DFT-r2SCAN run on Cr6Co3NiSi2C2 [Ima2] finished: D_calc = 7.06 g/cm^3, energy above the convex hull of competing phases = 15 meV atom⁻¹, cohesive energy (E_coh) = 4.78 eV per atom, D(EF) = 0.34 per eV per atom
DFT-r2SCAN run on Ba2GaSe3 [C2/c, No. 15] finished: mean atomic volume = 32.9 A^3/atom
r2SCAN+U run on CdNiRhO4 [Imma, No. 74] finished: bulk modulus K = 164 GPa
derived from the RPA on the spins' coupling (on r2SCAN+U's orbitals) run on Fr3NiFe2O6 [P-3] finished: EFM − E_AFM for the lowest antiparallel configuration (RPA) = 383 meV per magnetic atom
DFT-r2SCAN run on Ti5Co5Sn2C3 [I4/mmm, No. 139] finished: D_calc = 7.29 g/cm^3, energy above the convex hull of competing phases = 34 meV atom⁻¹, cohesive energy (E_coh) = 5.65 eV per atom, D(EF) = 0.24 per eV per atom
r2SCAN+U run on Mn4O7 [P-1] finished: mean atomic volume = 10.1 A^3/atom
DFT-r2SCAN run on Li2MnGe [I4/mmm, No. 139] finished: shear modulus = 28 GPa, Young's modulus (Y) = 70 GPa
r2SCAN+rVV10 run on InIrTe [P3m1, No. 156] finished: shear modulus = 15 GPa, Young's modulus (Y) = 42 GPa
DFT-r2SCAN run on BaAl2O3(TeO3) [Pmn21, No. 31] finished: net magnetic moment μ = 0.00 Bohr magnetons per atom
DFT-r2SCAN run on Ag2IrGa [P4/nmm] finished: heat of formation = -0.06 eV per atom
r2SCAN+rVV10 run on LaMg2MnGaP4 [P3m1, No. 156] finished: mean atomic volume = 20.9 A^3/atom
DFT-PBEsol run on MnMoN [Pmn21], (111) surface finished: surface energy γ = 2.12 J m-2